Simulation summary

Task: estimate the PBEsol on rescaled r²SCAN geometries result for cleavage through a sheet of B on Al sites in the (10-10) plane of AlN (P63mc) (wurtzite structure, 1.62 B per nm² or 1 per 4 primitive cells of the plane, neutral cell, cut between atomic planes 1.79 Å apart, with Al and N outermost on both sides) (remark: not checked against measurements).
Answer: rigid ΔW_sep per B atom (doped minus pure crystal) -0.19 eV, critical stress σc for rigid cleavage, estimated at the r²SCAN peak-stress opening 42.5 GPa and relative change in cohesive strength vs. the pure crystal (estimated at the r2SCAN peak-stress separation) 1.1 %

Task: estimate the r²SCAN+rVV10 on r²SCAN geometries result for decohesion at a (0001) layer of interstitial boron atoms in Ru (P6_3/mmc, #194) (3.95 B atoms/nm² (1 per 4 primitive surface cells), charge-neutral supercell, cleaved between atomic layers 2.13 Å apart) (remark: not checked against measurements).
Answer: rigid ΔW_sep per B atom (doped minus pure crystal) -0.62 eV, critical stress σc for rigid cleavage, estimated at the r²SCAN peak-stress opening 40.3 GPa and relative change in cohesive strength vs. the pure crystal (estimated at the r2SCAN peak-stress separation) -4.1 %